DFT results

Within LC-ωPBE-D3(BJ)/SMD//B3LYP-D4, the aqueous cleavage of the Si-N bond of Si(NH2)3-NH2 (a cluster model of silicon nitride) by acetic acid (plus 3 explicit H2O, etchant conc. 1 M, proceeding associatively) (remark: this method missed its lab check; the change with temperature is unreliable; ωB97M-V's Si-N barriers are far below those from measured etch rates) is found to have a base-10 logarithm of the per-bond Eyring rate in s⁻¹ at 80 °C and an etchant concentration of 1 mol L⁻¹ of 8.2.